With r2SCAN+rVV10, we obtain for bis(tert-butylimido)bis(dimethylamido)molybdenum adsorbed on amorphous Ta₂O₅ with 4.7 OH/nm² (1.27 nm² supercell) (remark: a lower, reacted state exists; crowded by its periodic images; one patch of a glass that a learned potential made; the slab has a lower form) a Δμ per cell on adsorption (positive for positive end outward) of 0.19 e Å, an adsorption-energy ZPE correction of 0.13 eV and an entropy of adsorption in the harmonic approximation at 250 °C and 1 bar of -267 J/(mol K).

Calculations on the thermal ALD cycle Ni(CO)₄ → purge → SiHCl₃ → purge → H₂ → purge for NiSi₂ on the Si-terminated (111) surface of NiSi₂ (doses: 10 Pa for 2 s then 100 Pa for 10 s then 100 Pa for 10 s, with 5 s purges) with a mean-field microkinetic model on r2SCAN+rVV10//rev-vdW-DF2 (worse than guessing on published processes) (remark: this model missed its lab check; growth from the precursor alone may be false; the model has no sink for the precursor's carbon, so any that stays limits growth; saturation is unsure, as dense layers rebuild the surface; no growth of NiSi2; that may be false, as this functional puts deposition too far uphill; not yet steady) yield a net GPC (Ni, 200 °C) of 0.037 atoms/nm² and a net GPC (Si, 200 °C) of 0.0097 atoms/nm².